* gallium(III) nitride, +6.75% [1-100]/[11-20] shear strain: DFT (r2SCAN) lowest optical phonon frequency at Γ (imaginary shown as negative) 138.7 cm⁻¹
* Ta2AuAl [I4/mmm]: DFT (PBEsol) (remark: without LO-TO splitting) highest-frequency Γ mode without LO–TO splitting 312 cm⁻¹
* CsC2O2 [C2/m], +1.2% [010] uniaxial strain: DFT (PBEsol) lowest optical phonon frequency at Γ (imaginary shown as negative) 50.76 cm⁻¹, direction-averaged optical dielectric constant 2.769, long-wavelength refractive index n∞ averaged over polarisation directions 1.664
* Cs5AuO2S [P4/mmm]: DFT-LDA (remark: doubtful) reciprocal of the direction-averaged inverse hole effective mass 1.618 m_0